Calculated properties

We ran r²SCAN on B_C at the C core of the basal-plane 90° Shockley partial dislocation in silicon carbide (P63mc, #186) (4H polytype, Burgers vector 1/3⟨1-100⟩, line along ⟨11-20⟩, glide plane (0001), core structure: glide set, with the single-period reconstruction, one defect per 12.3 Å of line) and found that its shortest bond length of B at the dislocation core in the -1 charge state is 1.75 Å, its Löwdin Q(B), core site, charge state -1 is -0.79 e, its distance of the lowest-energy site from the dislocation core centre, charge state -1 is 0.7 Å and its excess Voronoi volume of its most stable site in the clean dislocation core, for charge state -1 is -7.6 %.